Simulation summary

formula, system, functional, remark, result
Hf on Ga's site with added H near the interface of amorphous Al2O3 on amorphous InGa3Zn2O8, 2.2 Å into the amorphous InGa3Zn2O8 from interface 1, r2SCAN, one site in one model; this method missed its lab check, O-H bond length (charge state +2) 0.988 Å; harmonic O-H stretch wavenumber (charge state +2) 3313 cm-1; anharmonic O-H stretch wavenumber (charge state +2) 3042 cm-1; harmonic O-D stretch wavenumber (charge state +2) 2412 cm-1; anharmonic O-D stretch wavenumber (charge state +2) 2269 cm-1
amorphous Ga-Zn mixed oxide with a molar Ga-to-Zn ratio of 1:5, "O atom (bonded to 4 Zn; 3.04 Å from the defect) at interstitial H (charge +1; as a hydroxyl; nearest metals Zn at 2.4 Å, Zn at 2.6 Å, Zn at 2.6 Å, Zn at 2.6 Å and Zn at 2.7 Å)", HSE06 on r2SCAN geometries, "such values missed their lab check; a learned potential made the glass; the sign means little, as η is near 1", quadrupole coupling C_Q of ¹⁷O 2.11 MHz
gas-phase reaction Al(NEt2)3 → Al(NEt2)2 + NEt2, -, a collision-limit estimate on PBE0-D3(BJ), not checked against measurements, log10 of an upper bound on the high-pressure rate constant in s⁻¹ (200 °C) -19.1; log10 of an upper bound on the high-pressure rate constant in s⁻¹ (300 °C) -12.1; log10 of an upper bound on the high-pressure rate constant in s⁻¹ (400 °C) -7.2
single Cu impurity in porous organosilicate glass (SiCOH) with methyl groups numbering two-thirds of the Si atoms, mean over cells' lowest sites, r2SCAN, not checked against measurements; the glass is a bond-switching model; inside a band, transition level above valence band (+2/+1) -0.27 eV
"monoclinic ZrO2 of space group P21/c doped with Al (6.25% of cation sites) and Gd (6.25% of cation sites), compensated by vacancies on 3.12% of O sites", "stress-free, one quasi-random Zr28Al2Gd2O62 cell", r2SCAN+rVV10, -, density 5.797 g/cm³; effective polar phonon frequency 336 cm-1
gas-phase ion-pair formation e⁻ + MgH(iPr) → MgH⁻ + iPr⁺ + e⁻, -, CCSD(T)//ωB97X-D3(BJ), not checked against measurements, thermochemical threshold energy at 0 K 8.77 eV
Ni(iPr-dad) adsorbed on Ni-terminated δ-Ni2Si(100) (axes b < a < c), "iPr-dad: 1,4-diisopropyl-1,4-diazabutadiene", rev-vdW-DF2, -, shortest bond from adsorbate Ni to surface Si 2.31 Å; shortest bond from adsorbate Ni to surface Ni 2.54 Å; shortest bond from adsorbate N to surface Ni 1.98 Å; shortest bond from adsorbate C to surface Ni 2.06 Å; longest C-C bond length within the adsorbate 1.53 Å; Ni-N bond length within the adsorbate 2.02 Å
hydrogen-passivated silicon (110) surface outside the reaction site, "reaction SiHCl3(g) → SiCl3* + H* (dissociative adsorption) at two bonded surface atoms (bare Si and bare Si), 1.25 nm² cell", RPBE//r2SCAN+rVV10, r2SCAN+rVV10 missed its lab check on barriers, activation barrier (from the adsorbed state) 0.68 eV; transition-state energy (relative to the separated reactants) 0.97 eV; reverse barrier 2.27 eV; overall barrier (largest rise from any state to a later one) 0.97 eV
bare a-InGaZnO4 surface, "surface Ga atom (bonded to H and 3 O; 1.8 Å below the adsorbate-free surface's top heavy atom) beside reacted SiH4 (split into SiH3 (on O) and H (on Ga)), coverage 0.86 per nm²", HSE06 ΔSCF on r2SCAN+rVV10 geometries, "its lab check passed, but had no case like this; one small patch, and a learned potential made the glass; its calibration, in a metal, may not carry over; other products may be lower", "core-level Ga 2p3/2 binding energy (from the vacuum level of the adsorbate-free surface, calibrated to one measured line) 1123.09 eV"
clean (0001)-oriented α-Al2O3 surface, "Si atom (bonded to 2 H and 2 N, and to O of the surface) of intact adsorbed SiH2(NHtBu)2, coverage 0.73 per nm²", r2SCAN ΔSCF on r2SCAN+rVV10 geometries, "its lab check passed, but had no case like this; partly dissociated, with a bond stretched by over 18%; a bond of the surface opens", "core-level Si 2p3/2 binding energy (from the vacuum level of the adsorbate-free surface, calibrated to one measured line) 106.63 eV"
an O vacancy in amorphous In-Zn oxide (In:Zn = 1:5), 150-atom sample no. 1, r2SCAN, a learned potential made the glass; not checked against measurements; corrected for the glass's own relaxation, long-range migration barrier from the deepest site (charge +2) 1.07 eV
amorphous HfO2 with 6.7 OH groups/nm², "Cl atom (in ClMoO2; bonded to Mo; accepting an H bond from O) of the adsorbed product of the step O-H* + MoO2Cl2 → O-MoO2Cl* + HCl, coverage 0.84 per nm²", HSE06 ΔSCF on r2SCAN+rVV10 geometries, "its lab check passed, but had no case like this; one small patch, and a learned potential made the glass; the product may have lower forms", "core-level Cl 2p3/2 binding energy (from the vacuum level of the adsorbate-free surface, calibrated to one measured line) 203.27 eV"